Calculated properties

trigonal Al3PBiSb (P3m1)
functional: hybrid DFT (HSE06)
computed lowest direct bandgap: 0.391 eV
hole eff. mass (directional harmonic avg.): 0.176 m0
VRH shear modulus G: 34.01 GPa
E_VRH: 85.75 GPa
elastic tensor component C11: 109.5 GPa
elastic tensor component C12: 35.98 GPa

trigonal AlYN2 (P3m1), -0.5% biaxial strain in the (10-10) plane
functional: MGGAC
computed band gap E_g: 2.53 eV

cubic GaCo4Nb (F-43m)
functional: hybrid DFT (HSE06)
V/N: 11.7 Å^3/atom

rhombohedral Zn3AuCd2 (R-3m)
functional: DFT (PBEsol)
room-temperature resistivity: 19.1 micro-ohm cm